- intermetallic CoIrCuAl (I-4m2, tetragonal): DFT (PBEsol) net magnetic moment μ 0.43 μB/atom
- CoCuAg2 (P4/mmm): DFT (PBEsol) mean atomic volume 13.9 Å³/atom
- hexagonal CdTe, biaxially strained by -3% in the (0001) plane, cell otherwise fixed: DFT (PBE) (remark: doubtful) one-third of the trace of the high-frequency dielectric tensor 8.628, polarization-averaged long-wavelength refractive index 2.937; vs experiment: unstrained CdTe (F-43m): refractive index 2.74 (at 1550 nm); unstrained CdTe (sphalerite, F-43m): electronic permittivity 7.21
- KLiH2O2 (P-4m2): RPBE+D3 calculated smallest valence-to-conduction band gap at the same k-point 3.335 eV
- Mn2FeNi (P2/m): r2SCAN meta-GGA (remark: doubtful) mean atomic volume 13.0 Å³/atom
- aluminum nitride (AlN): PET-OMAD-S+D3(BJ) (machine-learned potential) bulk modulus K 202 GPa; vs experiment: bulk modulus 200 GPa
- Mg2STe (P3m1): GW (G0W0 from LDA) calculated E<sub>gap</sub> 2.60 eV
- scandium aluminum nitride (ScAlN<sub>2</sub>) (P-3m1, trigonal), (0001) biaxial strain, ε = +0.75%: DFT (PBEsol) mean atomic volume 9.9 Å³/atom